We ran rev-vdW-DF2 on an ordered monolayer of the thiol C11H22S (R-SH → RS* + ½ H2, R = undec-10-enyl) on bare NiAl(110) (remark: this kind of calculation missed its lab check) and found that its packing density with the lowest energy per molecule (out of 3.46 and 4.33) is 3.46 molecules/nm².
We ran optB88-vdW on rev-vdW-DF2 geometries on an ordered monolayer of the phosphonic acid C4H11O3P (R-PO(OH)2 → RPO3H* + ½ H2, R = butyl) on clean (100) facet of TiC (remark: this kind of calculation missed its lab check) and found that its packing density with the lowest energy per molecule (out of 3.06, 3.57 and 4.29) is 3.57 molecules/nm².
We ran r2SCAN+rVV10 on rev-vdW-DF2 geometries on an ordered monolayer of the carboxylic acid C13H10O2 (R-COOH → RCOO* + ½ H2, R = biphenyl-4-yl) on bare Co(0001) (remark: this kind of calculation missed its lab check) and found that its packing density with the lowest energy per molecule (out of 3.17, 3.81 and 4.76) is 4.76 molecules/nm².
We ran BEEF-vdW on rev-vdW-DF2 geometries on an ordered monolayer of the carboxylic acid C7HF5O2 (R-COOH → RCOO* + ½ H2, R = pentafluorophenyl) on bare Pt(111) (remark: this kind of calculation missed its lab check) and found that its packing density with the lowest energy per molecule (out of 3, 3.75 and 4.28) is 3.75 molecules/nm².
When an ordered monolayer of the aminosilane C14H16F17NSi (O-H* + R-SiMe2(NMe2) → O-SiMe2R* + HNMe2, R = 1H,1H,2H,2H-perfluorodecyl) on hydroxylated α-Al2O3(1-102), with 4.1 terminal OH and 4.1 bridging OH per nm² is calculated with r2SCAN+rVV10 on rev-vdW-DF2 geometries (remark: this kind of calculation missed its lab check), the packing density with the lowest energy per molecule (out of 2.05 and 2.74) is 2.05 molecules/nm².
When an ordered monolayer of the phosphonic acid C8H19O3P (R-PO(OH)2 → RPO3H* + H*, R = octyl, H* on a surface anion) on bare RuO2(110) is calculated with optB88-vdW on rev-vdW-DF2 geometries (remark: this kind of calculation missed its lab check; r2SCAN+rVV10's magnetism here may be an artefact; at one density or more, not every molecule is bonded to the surface; at one density or more, protons moved, so the layer isn't quite the equation's product; at one density or more, without spin, though the layer may be magnetic), the packing density with the lowest energy per molecule (out of 2.55, 3.4 and 5.1) is 2.55 molecules/nm².
When an ordered monolayer of the phosphonic acid C18H39O3P (R-PO(OH)2 → RPO3H* + ½ H2, R = octadecyl) on bare Ru(0001) is calculated with optB88-vdW on rev-vdW-DF2 geometries (remark: this kind of calculation missed its lab check), the packing density with the lowest energy per molecule (out of 3.17, 3.97 and 4.54) is 4.54 molecules/nm².
We ran rev-vdW-DF2 on an ordered monolayer of the thiol C10H5F17S (R-SH → RS* + ½ H2, R = 1H,1H,2H,2H-perfluorodecyl) on (111) face of bare nickel (remark: this kind of calculation missed its lab check) and found that its packing density with the lowest energy per molecule (out of 2.4, 2.75 and 3.21) is 3.21 molecules/nm².